DFT results

formula & symmetry & theory & formation energy per atom [eV per atom] \\
\hline
Y3AuZn2 & P4/mmm & DFT (r2SCAN) & -0.57 \\
WNi2Cu & P4/mmm & DFT (r2SCAN) & 0.05 \\